Simulation summary

* Fe1 Ru1 (Cmmm): PET-OMat-S (machine-learned potential) formation energy per atom 0.27 eV per atom